Computed values

| crystal | space group | functional | result |
|---|---|---|---|
| Zn6SSe5 | #146 | SevenNet-l3i5 (machine-learned potential) | formation energy from the elements -0.72 eV per atom |
| BiAlPAs | Cc | PET-OMat-S (machine-learned potential) | bulk modulus B 43 GPa |